DFT results

compound & symmetry & case & functional & result \\
\hline
ZrI$_4$ & C2/c, monoclinic & - & r2SCAN+rVV10 & magnetic moment 0.00 μB per atom \\
Rb$_2$LiBr$_3$ & Cmcm, orthorhombic & - & HSE06 & calculated band gap 5.54 eV \\
FeNiSi$_4$ & R$\bar{3}$m, rhombohedral & spin-paired calculation & PBE & shear modulus 62 GPa; Young's modulus 165 GPa \\
TaNiP & Pnma, orthorhombic & - & r2SCAN & volume 12.7 Å³ per atom \\
Li$_2$Co$_2$(SO$_4$)$_3$ & I222, orthorhombic & - & r2SCAN+U & density 2.84 g/cm³; energy above competing phases 51 meV/atom \\
Zr$_3$O$_4$TeS & P4/nmm, tetragonal & - & HSE06 & calculated least direct gap 1.42 eV \\
RbKMnCl5 & P4/nmm & - & r2SCAN+U & formation energy -1.80 eV per atom \\
Ca$_2$NpF$_8$ & I4/mmm, tetragonal & - & r2SCAN & density 4.74 g/cm³; energy above competing phases 29 meV/atom; cohesive energy 5.52 eV/atom \\
Na2ZrSe3 & C2/m & - & r2SCAN & shear modulus 26 GPa; Young's modulus 64 GPa \\
TaPtGa & F$\bar{4}$3m, cubic & - & PBE & magnetic moment 0.00 μB per atom \\
RbLuHf$_2$O$_6$ & P$\bar{3}$m1, trigonal & - & HSE06 & calculated band gap 5.28 eV \\
Zintl phase NaTl & - & - & PBE & density 6.67 g/cm³; energy above competing phases -20 meV/atom; cohesive energy 1.66 eV/atom; states at Fermi level 0.39 per eV per atom \\
La3Ir9Pb2B4 & C2/m & no spin & r2SCAN & volume 16.5 Å³ per atom \\
K$_3$AuO & Pm$\bar{3}$m, cubic & - & r2SCAN+rVV10 & magnetic moment 0.00 μB per atom \\
Ta$_3$C$_2$ & Fddd, orthorhombic & - & PBE & magnetic moment 0.00 μB per atom \\
Na$_2$CoTe$_2$ & Ibam, orthorhombic & - & r2SCAN+rVV10 & formation energy -0.66 eV per atom \\